rock-salt LiH: theory against experiment

TO phonon
- calculated, r2SCAN+rVV10: 614 cm⁻¹
- calculated, HSE06: 607 cm⁻¹
- calculated, HSE06+D3: 717 cm⁻¹
- calculated, vdW-DF-cx: 599 cm⁻¹
- calculated, PBE: 584 cm⁻¹
- calculated, PBE0: 605 cm⁻¹
- calculated, LAK: 626 cm⁻¹
- calculated, MS2: 631 cm⁻¹
- calculated, BLYP: 510 cm⁻¹
- calculated, r²SCAN: 604 cm⁻¹
- calculated, LDA: 648 cm⁻¹
- calculated, PBEsol: 621 cm⁻¹
- calculated, PET-OMAD, harmonic, on a structure that the potential relaxed and DFT didn't: 546 cm⁻¹
- calculated, PET-MAD, harmonic, on a structure that the potential relaxed and DFT didn't: 605 cm⁻¹
- expt.: 588 cm⁻¹ (7Li isotope, infrared transmission)
- expt.: 587 cm⁻¹ (7Li isotope, infrared reflectivity)

Longitudinal speed of sound
- calculated, vdW-DF2: 10.3 km/s
- calculated, rVV10: 10.6 km/s
- calculated, PBE+D3: 11 km/s
- calculated, PBE: 10.67 km/s
- calculated, PBEsol: 10.78 km/s
- calculated, r2SCAN+D3: 11 km/s
- calculated, RPBE: 10.5 km/s
- calculated, vdW-DF3-opt2: 10.6 km/s
- calculated, revPBE: 10.5 km/s
- calculated, r²SCAN: 10.8 km/s
- calculated, AM05: 10.6 km/s
- calculated, r2SCAN+rVV10: 10.8 km/s
- calculated, SCAN: 10.74 km/s
- calculated, LDA: 10.96 km/s
- expt.: 10.05 km/s (polycrystal, 298 K, 7Li isotope, ultrasound)
- expt.: 10.15 km/s (polycrystal, 298 K, 7Li isotope, Voigt average of single-crystal constants, ultrasound)

Density
- calculated, PBE: 0.826 g/cm³
- calculated, vdW-DF-cx: 0.8 g/cm³
- calculated, r2SCAN+D4: 0.83 g/cm³
- calculated, r²SCAN: 0.82 g/cm³
- calculated, PBEsol: 0.84 g/cm³
- calculated, r2SCAN+rVV10: 0.83 g/cm³
- expt.: 0.769 g/cm³ (NaCl type)
- expt.: 0.776 g/cm³ (cubic, 298 K)